Calculated properties

| compound | space group | case | functional | remark | result |
|---|---|---|---|---|---|
| (100) BaCu2O2 surface | No. 141 | - | r2SCAN+rVV10 | may be polar | E_surf 1.01 J/m2 |
| PbMg7S8 | No. 216 | - | HSE06 hybrid DFT | - | mean atomic volume 24.2 Å^3/atom |
| Mo3OTe3 | No. 148 | - | r2SCAN meta-GGA | - | maximum local magnetic moment 0.14 μB; net magnetization 0.07 T; absolute value of the spin polarization at EF 19 %; ferromagnetic stabilization energy relative to the lowest competing magnetic order 4.2 meV per magnetic atom |
| (0001) AgTaO3 surface | No. 148 | slab: large | the study of adsorption in HSE06 (starting from r2SCAN's structures) | - | HSE06 adsorption energy of CO -0.62 eV |